Calculated properties

crystal, symmetry, experiment, functional, remark, formation energy from the elements [eV per atom]
ScAlN2, R-3m, -, PBE, -, -1.49
Al2LuO6Sc, I-42m, -, MACE-MPA-0 (machine-learned potential), -, -3.33
CdPbTe2, P3m1, -, SCAN, doubtful: it includes the strain energy of another functional's geometry, -0.30
CaCd2Sb2, P-3m1, -, PET-MAD-S 1.6 (machine-learned potential), -, -0.59
W3MoO12, R-3, -, PBEsol, doubtful: it includes the strain energy of another functional's geometry, -2.10
silicon carbide, P6_3/mmc, "SiC (β, cubic, F-43m): formation enthalpy = -65.3 kJ/mol, or -0.338 eV/atom (298 K)", PBE+D2, doubtful: it includes the strain energy of another functional's geometry, 0.33
HfS4Zr, I4_1/a, -, PBEsol, -, -1.42
HfMo2W2Zr, Imm2, -, PBEsol, -, -0.15
CuO2Ti, R3m, -, LDA, doubtful: it includes the strain energy of another functional's geometry, -2.05
Gd2NiIn10, I4/mmm, -, PBE+U, -, -0.12
Si4TaTi, Amm2, -, PBEsol, -, -0.52
Ba2YInTe5, Cmc21, -, PET-OMAD-S (machine-learned potential), -, -1.30